- zinc-blende GaAs, Cu interstitial defect, [defect] = 1×10²⁰ cm⁻³, q = +1, ignoring scattering from mobile carriers: HSE06 (partly with r²SCAN force constants) + T-matrix and Boltzmann transport (remark: the same calculation in r2SCAN missed its lab check on dopants that give free carriers; the defect's scattering is probably a little low; rough, as it relaxed to another structure than r2SCAN's; that move may be an artifact of one k-point) average phonon-defect scattering rate at 0.5 THz 0.043 ns⁻¹, average phonon-defect scattering rate at 1 THz 2.2 ns⁻¹, average phonon-defect scattering rate at 1.5 THz 190 ns⁻¹, average phonon-defect scattering rate at 2 THz 58 ns⁻¹, average phonon-defect scattering rate at 3 THz 58 ns⁻¹, average phonon-defect scattering rate at 4 THz 7.4 ns⁻¹
- amorphous HfO<sub>2</sub> with 6.7 OH per 100 Å² of surface, reaction O-H* + Ru(EtCp)2 → O-Ru(EtCp)* + EtCpH (Ru(EtCp)2 = bis(ethylcyclopentadienyl)ruthenium) at a full inhibitor layer of acetylacetone (enol) (bound by Hacac + OH* → C5H7O2* + H2O; 3.3 per nm²), 1.19 nm² slab cell, gas phase at 10 Pa: transition-state theory on rev-vdW-DF2//r²SCAN+rVV10 (remark: not checked against measurements; a higher saddle may lie on the way; a surface atom is drawn up, over an unknown barrier; an unconfirmed saddle; crowded by its periodic images; one patch of a glass that a learned potential made; with estimated vibrations) Arrhenius E<sub>a</sub> of the reaction from the adsorbed state at 250 °C 4.14 eV, base-10 logarithm of the unimolecular rate constant from the adsorbed state in s⁻¹ at 250 °C -27.4
- (2×1)-reconstructed Si(100) surface with each dimer atom capped by a single F, etch step (*Ge)(*Si)SiF2 + HF(g) → (*Ge)SiF3 + *SiH (HF breaking the Si-Si back bond; once the site has reacted with 1 F2; Ge in place of one of the site's Si neighbours), in-plane cell area of 1.18 nm²: transition-state theory on rev-vdW-DF2//r²SCAN+rVV10 (remark: r2SCAN+rVV10 missed its lab check on barriers) log₁₀ of the barrier-crossing rate (s⁻¹ per free site) from the gas phase at 25 °C and 1 Torr -13.7, log₁₀ of the barrier-crossing rate (s⁻¹ per free site) from the gas phase at 250 °C and 1 Torr -6.6, log₁₀ of the barrier-crossing rate (s⁻¹ per free site) from the gas phase at 600 °C and 1 Torr -2.8, base-10 logarithm of the first-order rate constant in s⁻¹ for reaction of the adsorbed reactant at 25 °C -8.2, base-10 logarithm of the first-order rate constant in s⁻¹ for reaction of the adsorbed reactant at 250 °C 0.6, base-10 logarithm of the first-order rate constant in s⁻¹ for reaction of the adsorbed reactant at 600 °C 5.3
- (La, Ga) co-substituted perovskite SrTiO<sub>3</sub> (1 La on Sr sites and 1 Ga on Ti sites per 8 formula units), one special quasirandom structure, stress-free, space group P1, pseudo-cubic axes ordered a ≤ b ≤ c: PBEsol on r²SCAN+rVV10 geometries (remark: not checked against measurements; its symmetry isn't settled) average strontium Born charge along a 2.55 e, ⟨Z*<sub>bb</sub>⟩ of Sr 2.57 e, average c-axis Born charge of strontium 2.58 e, average lanthanum Born charge along a 4.06 e, ⟨Z*<sub>bb</sub>⟩ of La 4.22 e, average c-axis Born charge of lanthanum 4.27 e
- amorphous gallium zinc oxide with an atomic Ga:Zn ratio of 2:1, O atom (bonded to 1 Ga and 2 Zn; 3.99 Å from the defect) at interstitial H (charge -1; as a hydroxyl; nearest metals Ga at 2.5 Å, Ga at 2.5 Å, Zn at 2.9 Å, Ga at 3.0 Å and Ga at 3.2 Å): LAK on r²SCAN geometries (remark: such values missed their lab check; a learned potential made the glass; metals trap two of the electrons, and in HSE06 such forms are almost never as stable as charge +1; includes a lasting rearrangement of the glass) C_Q(¹⁷O) 4.69 MHz
- reaction [Ru(H<sub>2</sub>O)<sub>6</sub>]³⁺ + S<sub>2</sub>O<sub>3</sub>²⁻ ⇌ [Ru(S<sub>2</sub>O<sub>3</sub>)(H<sub>2</sub>O)<sub>5</sub>]⁺ + H<sub>2</sub>O in aqueous solution, ligand, in any protonation state: thiosulfate: PBE0-D3(BJ)/SMD//B3LYP-D4 with 12 explicit outer waters (remark: the same calculation in ωB97M-V/SMD missed its lab check; the method's mean absolute error on like measurements is 2.2 log units) lg K for complex formation at 25 °C 13.2
- aqueous conversion of [Ge(C3H3O4)(OH)3] (tetrahedral, singlet, ligand bound by 1 carboxyl O, protonated at carboxyl O) to [Ge(C3H2O4)(OH)2(H2O)] (trigonal bipyramidal, singlet, ligand bound by 2 carboxyl O), balanced by liquid water; ligand, in any protonation state: malonate: ωB97M-V/SMD//B3LYP-D4 with no outer waters (remark: not checked against measurements) ΔG⦵ at 25 °C 13.1 kJ/mol
- reaction C<sub>3</sub>H<sub>8</sub>(g) → C<sub>2</sub>H<sub>5</sub>(g) + CH<sub>3</sub>(g), parent molecule: propane: r²SCAN-D4//ωB97X-D3(BJ) (remark: not checked against measurements) ΔE<sub>diss</sub>(0 K) 3.37 eV
- the gas-phase dissociative electron attachment e⁻ + SnCl2(OH)2 → SnCl2(OH) + OH⁻: ωB97M-V//ωB97X-D3(BJ) (remark: not checked against measurements) thermochemical threshold at 0 K 1.93 eV
- a-InGaZnO (In:Ga:Zn = 1:1:2), Zn atom (bonded to 4 O; 3.71 Å from the defect) at interstitial H (charge +1; as a hydroxyl; nearest metals Zn at 2.4 Å, Zn at 2.6 Å, Zn at 2.9 Å, In at 2.9 Å and In at 3.4 Å): HSE06 on r²SCAN geometries (remark: such values missed their lab check; a learned potential made the glass) C_Q(⁶⁷Zn) 26.8 MHz
- a-InGaZnO (In:Ga:Zn = 1:3:2), O atom (bonded to 2 In and 1 Ga at 1.84 to 2.15 Å), pristine structure from quench run 2: r²SCAN (remark: such values missed their lab check; a learned potential made the glass) C_Q(¹⁷O) 5.48 MHz, η (EFG) 0.73
- vacuum-separated Hf<sub>0.5</sub>Zr<sub>0.5</sub>O<sub>2</sub> (100) slab containing 6 cation planes and constructed from the non-centrosymmetric orthorhombic structure (space group Pca2_1), polar c axis, layer-by-layer Hf/Zr ordering, 2 adsorbed H<sub>2</sub>O per face per 26 Å² surface unit cell: LDA on r²SCAN+rVV10 geometries (remark: not checked against measurements) relative energy ΔE taking the bulk m-phase (P21/c) and isolated H<sub>2</sub>O at 0 K as zero -73.3 meV per cation, E(parent bulk) − E(monoclinic P21/c bulk) 43.3 meV per cation
- the reaction H2* → 2 H* on Rh(111) precovered with 2.0 CH2CHCH2 per nm², 1.01 nm² cell: r²SCAN+rVV10//rev-vdW-DF2 (remark: the same calculation in rev-vdW-DF2 missed its lab check on clean surfaces' barriers; it may split as it lands; the slab's lower magnetic state isn't used) activation energy (E<sub>a</sub>) relative to the adsorbed reactant state 0.00 eV
- Nb in Im-3m, (110) surface, unreconstructed: GGA-PBEsol (remark: not checked against measurements) surface energy σ 2.30 J m-2 [experimental value: Nb (Im-3m): mean surface energy = 2.1 J/m² (high temperature, near melting point)]
- Dy-doped tetragonal (P42/nmc) ZrO<sub>2</sub> with Dy on 12.5% of cation sites and compensating vacancies on 3.12% of O sites, fully relaxed, single Zr<sub>28</sub>Dy<sub>4</sub>O<sub>62</sub> SQS: r²SCAN (remark: the same calculation in r2SCAN+rVV10 missed its lab check) average low-frequency dielectric constant at constant strain 35.7, smallest principal static relative permittivity, strain-clamped 29.8, intermediate principal static dielectric constant (strain-clamped) 35.5, largest principal static dielectric constant at fixed strain 41.9
- gas-phase reaction BCl2(OiPr) → BCl(OiPr) + Cl: a collision-limit estimate on ωB97M-V//PBE0-D3(BJ) (remark: not checked against measurements) upper bound on log10(k∞/s⁻¹) at 200 °C -39.0, upper bound on log10(k∞/s⁻¹) at 300 °C -29.2, upper bound on log10(k∞/s⁻¹) at 400 °C -22.3
- zirconium incorporated at one Si lattice site 4.4 Å beneath the Si-terminated (112) surface of MoSi<sub>2</sub> (tetragonal): RPBE on rescaled rev-vdW-DF2 geometries (remark: the same calculation in rev-vdW-DF2 missed its lab check on pure metals) Zr_Si defect formation energy with chemical potentials from solid Zr and solid Si 1.31 eV
- reactant complex of the gas-phase reaction Ru(C2H5)Cp(CO)2 + Si(OH)(OSiH3)3 → RuCp(OH)(CO)2 + Si(OSiH3)3(CH2CH3), singlet; second reactant: a molecular model of a lone silanol; surface modeled: silica: ωB97X-D3(BJ) distance between the Ru and C atoms whose bond is broken in the reaction 2.13 Å, Mayer bond order of the reaction's scissile Ru–C bond 0.90, distance between the Si and O atoms whose bond is broken in the reaction 1.63 Å, Mayer bond order of the reaction's scissile Si–O bond 1.31, d(Ru–O) for the bond formed by the reaction 4.31 Å, MBO(Ru–O) for the bond formed during the reaction 0.00
- layered hexagonal GaN doped with 8.33 cat% Gd, held flat, lattice-matched in plane to wurtzite (0001), biaxially strained by -2%, one SQS supercell (Ga<sub>44</sub>Gd<sub>4</sub>N<sub>48</sub>): r²SCAN+rVV10 average effective coordination number of Ga 3.2, mean bond length of gallium atoms 1.851 Å, average effective coordination number of Gd 4.2, mean bond length of gadolinium atoms 2.236 Å, average effective coordination number of N 3.0, mean bond length of nitrogen atoms 1.854 Å
- CHCCHC* → CCHCC* + H* on Ir(211): harmonic transition-state theory on r²SCAN+rVV10//rev-vdW-DF2 (remark: the same calculation in rev-vdW-DF2 missed its lab check on barriers) 200 °C forward rate constant, log10(k/s⁻¹) 3.3, 300 °C forward rate constant, log10(k/s⁻¹) 5.1, 400 °C forward rate constant, log10(k/s⁻¹) 6.4, log10 of the reverse rate coefficient in s⁻¹ per surface site at 300 °C, for unit coverages of the reacting species 4.2
- product complex of the gas-phase ligand exchange Al(CH3)2Cl + AlCl3 → Al(CH3)Cl2 + Al(CH3)Cl2, S = 0: PBE0-D3(BJ)//ωB97X-D3(BJ) (remark: not checked against measurements) ΔH(298 K) relative to separated reactants -151.5 kJ/mol
- bilayer of α-In2Se3-type In2S3 (fourfold side down) in AbBcA BaAcB stacking, stacking order: bottom → top, anions: uppercase: HSE06 on r²SCAN+rVV10 geometries (remark: not checked against measurements; a layer's own planes slip at some shifts, so it may keep its form only by symmetry) calculated energy gap 0.39 eV
- a-InGaZnO<sub>4</sub> (low density, 5.53 g/cc), O atom (bonded to 2 Ga and 1 Zn; 3.68 Å from the defect) at interstitial H (charge +1; as a hydroxyl; nearest metals Ga at 2.4 Å, Ga at 2.5 Å, In at 2.7 Å, Ga at 2.8 Å and In at 3.5 Å): LAK on r²SCAN geometries (remark: such values missed their lab check; a learned potential made the glass) C_Q(¹⁷O) 4.46 MHz
- orthorhombic perovskite LuNdO<sub>3</sub>: DFT-LDA static k value (at 0 K) 23.6